r2SCAN+rVV10 with PBEsol's Born charges and ε∞ predicts that rutile TiO2 with 2 Al_Ti and 1 V_O per 8-f.u. cell (lowest arrangement found, (110) film clamped to the lattice of RuO2, space group Cm, the ideal rutile cell's axes a ≤ b, single domain at 0 K and fixed strain) (remark: this method missed its lab check; the cell is polar, so this may be a frozen ferroelectric's response; undoped rutile TiO2 comes out much too soft) has a permittivity between fields of ±1 MV/cm (normal to the film) of 31.8, a polarization induced by 1 MV/cm (normal to the film, in the stiffer sense) of 2.62 μC/cm² and an energy density stored at 1 MV/cm (normal to the film, in the stiffer sense) of 1.29 J/cm³.
DFT (PBEsol) gives B-substituted wurtzite GaN (6.25% cation-site substitution) (stress-free, one quasi-random Ga45B3N48 cell) (remark: the same calculation in r2SCAN+rVV10 missed its lab check) an optical permittivity perpendicular to c of 5.82 and an optical permittivity along c of 6.02.
ωB97M(2)//PBE0-D3(BJ) predicts that gaseous Fe(nacnac)2 (nacnac: N,N'-dimethyl-2,4-pentanediiminato) (remark: a ground state's spin is unsure) has an energy of the triplet relative to the quintet of -9.0 kJ/mol and an energy of the broken-symmetry singlet relative to the quintet of 22.9 kJ/mol.
RPBE//rev-vdW-DF2 predicts that the H-transfer step from adsorbed Mo(CH2CHCHCH2)3 to the Mo(110) surface, Mo(CH2CHCHCH2)3* → Mo(CH2CHCHCH2)2(CH2CHCCH2)* + H* has an activation barrier from the adsorbed reactant of 0.52 eV and an energy of the transition state relative to the gas-phase reactant of -2.43 eV.